Q: What does r2SCAN+rVV10 give for a Ru atom (in a molecule with no bond to the surface; bonded to 10 C) of intact adsorbed (2,4-dimethylpentadienyl)(ethylcyclopentadienyl)ruthenium on hydroxylated α-Al2O3(0001) surface with 15.3 bridging OH groups per nm² (coverage 0.73 per nm²)?
A: The shortest bond length Ru-C is 2.15 Å, the longest bond length Ru-C is 2.23 Å and the height above the adsorbate-free surface's top heavy atom is 3.8 Å.